Calculated properties

At the r2SCAN + transition-state theory level, interstitial H in amorphous In-Ga-Mg oxide (In:Ga:Mg = 1:1:1) (154-atom sample no. 4) (remark: a learned potential made the glass; not checked against measurements) shows a hydrogen/deuterium diffusion coefficient ratio, DH/DD, at 100 °C of 1.4, a hydrogen/deuterium diffusion coefficient ratio, DH/DD, at 200 °C of 1.4, a hydrogen/deuterium diffusion coefficient ratio, DH/DD, at 300 °C of 1.4 and a hydrogen/deuterium diffusion coefficient ratio, DH/DD, at 400 °C of 1.4. At the r2SCAN + transition-state theory level, H_i in amorphous InGaZnO₄ (simulation cell of 168 atoms, sample ID 1) (remark: a learned potential made the glass; not checked against measurements) shows a hydrogen/deuterium diffusion coefficient ratio, DH/DD, at 400 °C of 1.5.